Ti₄GeB₄N in P6₃/mmc by PBEsol -> resistivity of a square wire of width 8 nm at room temperature 49.5 μΩ-cm
KCu₄S₃ in P4/mmm by PBEsol -> resistivity of a square wire of width 8 nm at room temperature 70.4 μΩ-cm
Y3As2Se in Immm by PBEsol -> resistivity of a square wire of width 8 nm at room temperature 30.5 μΩ-cm
In₃GeO₆ in Cmc2₁ by PBEsol -> resistivity of a square wire of width 8 nm at room temperature 56.7 μΩ-cm
K₈LiTe in P3m1 by PBEsol -> resistivity of a square wire of width 8 nm at room temperature 23.9 μΩ-cm
V₂CH in P3m1 by PBEsol -> resistivity of a square wire of width 8 nm at room temperature 23.0 μΩ-cm
Mg3Ti4N7 in C2/m by PBEsol -> resistivity of a square wire of width 8 nm at room temperature 51.9 μΩ-cm
Y5SeS4 in I4/m by PBEsol -> resistivity of a square wire of width 8 nm at room temperature 30.8 μΩ-cm
AlB2-type titanium diboride in P6/mmm by PBEsol -> resistivity of a square wire of width 8 nm at room temperature 31.1 μΩ-cm
ScHfB₄ in C2/m by PBEsol -> resistivity of a square wire of width 8 nm at room temperature 20.6 μΩ-cm
NiCuAl₃ in Cmcm by PBEsol -> resistivity of a square wire of width 8 nm at room temperature 18.0 μΩ-cm